Simulation summary

Si2N2O (Cmc21), V_{O} center, charge -1, spin 1/2, about C1 symmetry, nucleus: Si with 1 O at 1.64 Å and 3 N at 1.72 to 1.74 Å, 3.18 Å from the atom with the most spin by DFT-HSE06 → net spin on the atom (in its Voronoi cell) 0.013 electrons, net s spin on the atom (in its PAW sphere) 0.006 electrons, net p spin on the atom (in its PAW sphere) 0.006 electrons
clean α-Al2O3(0001) surface, ordered monolayer of the thiol C8H18S (R-SH → RS* + H*, R = octyl, H* on a surface anion), coverage 3.41 molecules nm⁻², 2 per surface cell by r2SCAN+rVV10 on rev-vdW-DF2 geometries (remark: this kind of calculation missed its lab check; such changes were mostly too negative) → change in work function on coating (the step in the vacuum level, with no band bending) 1.11 eV
the second transition state in the aqueous oxidation of the Si-H bond of Si-H on the dimer of a nine-atom cage cut from Si(100) and capped with H (a cluster model of silicon) by H2O2, 3 further explicit waters, etchant at 1 mol/L, multistep oxidation; at this point: H-O forms, Si-H breaks and O-O breaks by ωB97M-V/SMD//B3LYP-D4 → Si-H Wiberg bond order (bond to the leaving group) 0.70, intrinsic atomic orbital charge on the central Si 0.37 e, intrinsic atomic orbital charge on the leaving H -0.10 e
product complex of the gas-phase reaction Hf(CH3O)3Cp + HOSiH2OSiH2OH → Hf(OSiH2OSiH2OH)(CH3O)2Cp + CH3OH, singlet; second reactant: a molecular model of a pair of neighbouring silanols; surface modeled: silica by r2SCAN-D4//ωB97X-D3(BJ) (remark: not checked against measurements) → enthalpy at 298 K relative to the separated reactants -96.8 kJ/mol
a free-standing (111) film of 3 cation layers cut from cubic (Fm-3m) HfO2, bare, held to its symmetry by r2SCAN+rVV10 (remark: not checked against measurements; keeps its phase only while its symmetry is held) → mean bond length of O bound to 3 cations (at the surface) 2.20 Å, mean Bader charge of O bound to 3 cations (at the surface) -1.35 e, mean bond length of O bound to 4 cations (at the surface) 2.17 Å, mean Bader charge of O bound to 4 cations (at the surface) -1.35 e
initially bare α-MoO3(010), after replacing 3.1 O per nm² by 2 F each, 1.29 nm² cell by r2SCAN+rVV10 (remark: a rebuilt layer, which a real surface needn't reach; the slab may be too thin) → shift of the vacuum level from the unmodified surface (against the potential deep in the slab) -0.36 eV
monoclinic (P21/c) HfO2 with Sr on 3.12% of the cation sites and compensating vacancies on 1.56% of the O sites, clamped to the polar phase's (001) plane at 0% biaxial strain, in its own lowest orientation, one quasi-random Hf31SrO63 cell by DFT-r2SCAN (remark: not checked against measurements) → calculated band gap (counting any defect levels) 4.4 eV
alpha-quartz GeO2 (P3121), P on Ge's site, with the pure elements as reservoirs by rev-vdW-DF2 with HSE06 band edges (remark: not checked against measurements) → formation energy with Fermi level in mid gap -2.33 eV, most stable charge with Fermi level in mid gap 1 e
a-SiO2 (4.1 OH/nm²), reaction WF6 → WF5* + F* at a full inhibitor layer of (dimethylamino)trimethylsilane (bound by SiMe3(NMe2) + H* → SiC3H9* + C2H7N; 2.8 per nm²), less one molecule per cell,, simulation cell cross-section 1.45 nm² by ωB97M-V//r2SCAN+rVV10 (remark: not checked against measurements; one patch of a glass that a learned potential made; the slab has a lower form) → reaction energy (from the separated reactants to the adsorbed products) -0.64 eV
P guest atoms at the symmetric (11-22)[1-100] tilt boundary of hcp Ru, substituted for Ru, areal solute concentration 4.23 atoms/nm² by DFT-r2SCAN → shortest P-Ru distance 2.42 Å, Bader charge of the P solute -0.32 e, expansion normal to the boundary, relative to the clean one -0.08 Å
gas-phase reaction HN(CH3)2 + Si(OH)(OSiH3)3 → H2O + Si(OSiH3)3(N(CH3)2), second reactant: a molecular model of a lone silanol; surface modeled: silica by r2SCAN-D4//ωB97X-D3(BJ) (remark: not checked against measurements) → reaction enthalpy at 298 K 42.2 kJ/mol
bare NiAl(110), C atom (in CO; bonded to O, and to Ni of the surface) of reacted COS (split into CO (on Ni) and S (on Al and Ni)), coverage 1.08 per nm² by RPBE ΔSCF on r2SCAN+rVV10 geometries (remark: its lab check passed, but had no case like this; other products may be lower) → core-level C 1s binding energy (from the Fermi level, calibrated to one measured line) 286.01 eV
the reaction CHC(C)O* → CCO* + CH* on Rh(211) precovered with 16.9 O per nm², 1.07 nm² cell by r2SCAN+rVV10//rev-vdW-DF2 (remark: not checked against measurements; the surface itself rearranges; the layer rearranges into a higher form than its reference, and a lower one may exist; an adsorbed state may be short-lived; the layer rearranges into a lower form than its reference; the layer has a lower arrangement that the search missed; may include a further rebuilding of the surface; the layer is metastable; the slab's lower magnetic state isn't used) → reaction energy (each species adsorbed separately) -0.83 eV
dissociation of adsorbed CH2CHCH into adsorbed CHCHCH and H on Co(0001) by r2SCAN+rVV10//rev-vdW-DF2 (remark: the same calculation in rev-vdW-DF2 missed its lab check) → activation barrier from the adsorbed reactant 0.61 eV
freestanding (001)-oriented tetragonal ZrO2 (P42/nmc) thin film with a thickness of 6 cation layers, indexed in a 3.6 × 3.6 × 5.2 Å basis, double-sided HCl adsorption, 1 per side per 26 Å² cell by r2SCAN+rVV10 (remark: not checked against measurements) → energy of the crystal that it was cut from relative to the bulk monoclinic (P21/c) phase 60.9 meV per cation
gaseous Au(N2)⁺, singlet, rearranged, cation of: (dinitrogen)gold by ωB97X-D3(BJ) → harmonic wavenumber (mode 1 of 4 in ascending order) 204 cm-1, harmonic wavenumber (mode 2 of 4 in ascending order) 205 cm-1, harmonic wavenumber (mode 3 of 4 in ascending order) 260 cm-1, harmonic wavenumber (mode 4 of 4 in ascending order) 2509 cm-1
the aqueous equilibrium [Hf(OH)2(H2O)6]²⁺ + C5H8O2 ⇌ [Hf(C5H7O2)(OH)(H2O)4]²⁺ + 3 H2O, ligand, in any protonation state: acetylacetonate by LC-ωPBE-D3(BJ)/SMD//B3LYP-D4 with no outer waters (remark: not checked against measurements, and ωB97M-V/SMD's mean absolute error on binding constants is 8.1 log units) → log10 of the equilibrium constant at 25 °C 9.0
LaNiIn4 (Cmcm), r²SCAN meta-GGA geometry, axes labelled b, c, a from longest to shortest by DFT-r2SCAN → mean Fermi velocity 6.76 ×10⁵ m/s
adsorbate-free Y2O3(111) in the bixbyite structure, O atom (in ClMoO2; bonded to Mo, and to Y of the surface) of reacted MoO2Cl2 (split into ClMoO2 (on O and Y) and Cl (on Y)), θ = 0.52 nm⁻² by PBEsol ΔSCF on r2SCAN+rVV10 geometries (remark: its lab check passed, but had no case like this; other products may be lower; less sure, as electrons probably drifted into a level that the hole pulls down) → core-level O 1s binding energy (from the vacuum level of the adsorbate-free surface, calibrated to one measured line) 534.98 eV, core-level O 1s binding-energy shift (relative to the substrate's own line) 0.93 eV
beta-Si3N4 (P63/m), Al on Si's site next to interstitial O, charge -1 by DFT-r2SCAN → Bader charge of N (one atom 1.5 Å from the defect's centre) -1.58 e, Bader charge of N (mean over 2 atoms 2.1 Å from the defect's centre) -2.31 e, Bader charge of Si (mean over 2 atoms 2.7 Å from the defect's centre) 3.08 e, Bader charge of N (one atom 2.7 Å from the defect's centre) -2.31 e, Bader charge of N (one atom 2.9 Å from the defect's centre) -2.30 e, Bader charge of Si (one atom 2.9 Å from the defect's centre) 3.08 e
hexagonal GaN, As_{N} center by r2SCAN with HSE06 band edges (remark: the host's gap may be too narrow) → transition level above valence band (+1/0) 0.81 eV, transition level below conduction band (+1/0) 2.41 eV; vs observed: GaN (P63mc): defect level above the valence band = 0.6 eV (for As, donor-like state, approximate value)
hafnon (HfSiO4), P_{Si} center, most stable configuration of each charge state by DD-r2SCAN (remark: not checked against measurements) → relaxation volume (charge -1, Fermi level at the valence band top) 4.6 Å³, relaxation volume (charge -1, Fermi level at the conduction band bottom) 0.8 Å³, slope of the formation energy with tensile biaxial strain in the (001) plane (charge -1, Fermi level at the valence band top) -18 meV/%, slope of the formation energy with tensile strain under uniaxial stress along [100] (charge -1, Fermi level at the valence band top, minimum over orientations) -14 meV/%, slope of the formation energy with tensile strain under uniaxial stress along [100] (charge -1, Fermi level at the valence band top, maximum over orientations) -3 meV/%
the reaction cyclo[CH(SiI2)CHCHCHCH]* → (Cp)* + SiI2* on Si-terminated C54-TiSi2(111) by rev-vdW-DF2 → Si-C distance in the transition state (breaking bond) 2.52 Å, magnitude of the transition state's imaginary frequency (rigid slab) 144 cm-1, net Bader charge on the adsorbate in the transition state -0.63 e, zero-point correction to the forward barrier -0.03 eV
the gas-phase dissociation TaCl5(py) → TaCl4(py) + Cl, py: pyridine by r2SCAN-D4//ωB97X-D3(BJ) (remark: not checked against measurements) → bond dissociation energy at 0 K 3.91 eV